DFT results

We ran GGA-PBEsol on Fr3HBr2 (P-3m1) and found that its volume is 43.7 Å³ per atom.